DFT results

PBEsol+D3(BJ) gives Mg6Zn2SeS5Te2 in Fmm2 (remark: doubtful: it includes the strain energy of another functional's geometry) an excess enthalpy over a mechanical mixture of Pmm2 Mg3ZnSe3Te and Pmm2 Mg3ZnS3Te of 3.830 meV per atom.